Simulation summary

HSE06 run on O_i in a supercell of m-HfO2(010) between TiN(001) electrode slabs, interface #1, 2.1 Å from the electrode's outermost atomic layer, 9.4×10¹³/cm² (remark: one site in one model; the defect moves or rebonds away from this site; includes another atom's leaving its site) finished: number of Bader electrons that the electrode gains from the defect = -0.91, Bader charge of the O atom = -1.36 e
PBEsol run on interstitial O in a stack of amorphous SiO2 between Pt(111) electrodes, 1.0 Å from the electrode's outer plane at interface 2, 9.9×10¹³ per cm² (remark: one site in one model) finished: number of Bader electrons that the electrode gains from the defect = -0.68, Bader charge of the O atom = -0.70 e
HSE06 run on N-on-O substitution in a metal-insulator-metal stack (monoclinic HfO2(010), W(110) electrodes, 5.6 added O/nm²), distance to the outermost electrode plane 1.7 Å, interface 1, neighbours: 2 Hf, 2 W, sheet density 9.4×10¹³ cm⁻² (remark: one site in one model) finished: number of Bader electrons that the electrode gains from the defect = -0.32, Bader charge of the N atom = -1.63 e
LAK run on V_O defect in the TaN(001)–m-HfO2(001)–TaN(001) sandwich, monoclinic HfO2 region, 8.9 Å away from the last atomic plane of the electrode at interface 2, bonded to 3×Hf, 7.5×10¹³ cm⁻² (remark: one site in one model; unstable Bader basins) finished: number of Bader electrons that the electrode gains from the defect = 0.00
HSE06 run on W on Al's site in a stack of amorphous Al2O3 between W(110) electrodes with 6.2 more O per nm², 2.4 Å from the electrode's outer plane at interface 1, at a site bonded to 4 O, 8.8×10¹³ per cm² (remark: one site in one model; includes another atom's leaving its site) finished: number of Bader electrons that the electrode gains from the defect = 0.43, Bader charge of the W atom = 1.99 e
HSE06 run on F on O's site in a stack of amorphous HfO2 and amorphous SiO2 between TiN(001) electrodes with 1.7 more O per nm², z = 2.1 Å from the electrode's outer plane, interface 2 (with amorphous SiO2), 1 Si + 1 Ti coordination, 8.6×10¹³ cm⁻² (remark: one site in one model) finished: number of Bader electrons that the electrode gains from the defect = 0.46, Bader charge of the F atom = -0.89 e
PBEsol run on Cl_O substitution in the Mo(110)/amorphous Al2O3/Mo(110) sandwich containing 6.2 extra O per nm², distance to the outermost electrode plane 1.5 Å, interface 1, neighbours: 1 Al, 3 Mo, sheet density 8.9×10¹³ cm⁻² (remark: one site in one model) finished: number of Bader electrons that the electrode gains from the defect = 0.45, Bader charge of the Cl atom = -0.68 e
HSE06 run on Mo on Hf's site in a stack of monoclinic HfO2(010) between Mo(110) electrodes, distance to the outermost electrode plane 2.2 Å, interface 1, neighbours: 1 Mo, 5 O, sheet density 9.4×10¹³ cm⁻² (remark: one site in one model) finished: number of Bader electrons that the electrode gains from the defect = -1.06, Bader charge of the Mo atom = 0.81 e
HSE06 run on N on O's site in a stack of amorphous Ta2O5 between TiN(001) electrodes, 2.1 Å from the electrode's outer plane at interface 1, at a site bonded to 2 Ta + 1 Ti, 8.6×10¹³ per cm² (remark: one site in one model) finished: number of Bader electrons that the electrode gains from the defect = -0.32, Bader charge of the N atom = -1.56 e
HSE06 run on Ta on Al's site in a stack of amorphous Al2O3 between TaN(001) electrodes with 4.8 more O per nm², 2.4 Å from the electrode's outer plane at interface 1, at a site bonded to 4 O, 8.0×10¹³ per cm² (remark: one site in one model) finished: number of Bader electrons that the electrode gains from the defect = 0.96, Bader charge of the Ta atom = 2.99 e
r2SCAN run on interstitial B in a stack of amorphous SiO2 between Mo(110) electrodes with 1.8 more O per nm², 1.7 Å from the electrode's outer plane at interface 1, 8.9×10¹³ per cm² (remark: one site in one model) finished: number of Bader electrons that the electrode gains from the defect = 0.58, length of the B atom's shortest bond, to O = 1.39 Å, Bader charge of the B atom = 1.21 e
HSE06 run on La_Al in an amorphous-Al2O3 stack with TiN(001) electrodes on both sides, 3.0 Å off the electrode's outermost plane at interface 1, site: 4 O, 8.6×10¹³ per cm² (remark: one site in one model) finished: number of Bader electrons that the electrode gains from the defect = 0.00, Bader charge of the La atom = 2.16 e
r2SCAN run on Cl on O's site in a stack of orthorhombic Hf0.5Zr0.5O2 between TiN(111) electrodes with 5.6 more O per nm², 1.5 Å from the electrode's outer plane at interface 1, at a site bonded to 2 Hf + 3 Ti, 6.3×10¹³ per cm² (remark: one site in one model) finished: number of Bader electrons that the electrode gains from the defect = 0.48, length of the Cl atom's shortest bond, to Ti = 2.35 Å, Bader charge of the Cl atom = -0.83 e
HSE06 run on C_i in an amorphous-SiO2 stack bounded by Ru(0001) electrodes, with 1.1 more O atoms per nm², interface #1, 1.0 Å from the electrode's outermost atomic layer, 10.5×10¹³/cm² (remark: one site in one model; run without spin) finished: number of Bader electrons that the electrode gains from the defect = -0.62, Bader charge of the C atom = -0.65 e
r2SCAN run on C_O substitutional defect in the TiN(001)/m-ZrO2(010)/TiN(001) heterostructure, 3.1 Å from the electrode's outer plane at interface 1, in the monoclinic ZrO2, at a site bonded to 1 Ti + 2 Zr, 9.2×10¹³ per cm² (remark: one site in one model; the defect moves or rebonds away from this site) finished: number of Bader electrons that the electrode gains from the defect = -0.59, length of the C atom's shortest bond, to Zr = 2.03 Å, Bader charge of the C atom = -1.81 e
PBEsol run on interstitial H in a heterostructure of amorphous HfO2 between Ti3AlC(001) electrodes, interface #1, 0.9 Å from the electrode's outermost atomic layer, 7.2×10¹³/cm² (remark: one site in one model) finished: number of Bader electrons that the electrode gains from the defect = -0.65, Bader charge of the H atom = -0.77 e
HSE06 run on Si on Zr's site in a stack of orthorhombic Hf0.5Zr0.5O2 between W(001) electrodes with 6.0 more O per nm², in orthorhombic Hf0.5Zr0.5O2, 3.5 Å from the outermost electrode plane at interface 1, site coordinated by 7 O, areal density 7.5×10¹³ cm⁻² (remark: one site in one model; the defect moves or rebonds away from this site) finished: number of Bader electrons that the electrode gains from the defect = -0.04, Bader charge of the Si atom = 3.28 e
r2SCAN run on O vacancy in a stack of monoclinic HfO2(010) sandwiched between Pt(111) electrodes, monoclinic HfO2 region, 4.1 Å away from the last atomic plane of the electrode at interface 1, bonded to 3×Hf, 9.4×10¹³ cm⁻² (remark: one site in one model; the defect moves or rebonds away from this site; includes another atom's leaving its site) finished: number of Bader electrons that the electrode gains from the defect = 0.89, shortest distance across the vacancy, Hf-Hf = 3.31 Å
HSE06 run on La on Hf's site in a stack of monoclinic HfO2(001) between TaC(001) electrodes, 2.6 Å from the electrode's outer plane at interface 1, at a site bonded to 1 C + 5 O, 7.5×10¹³ per cm² (remark: one site in one model; includes another atom's leaving its site) finished: number of Bader electrons that the electrode gains from the defect = -0.29, Bader charge of the La atom = 1.99 e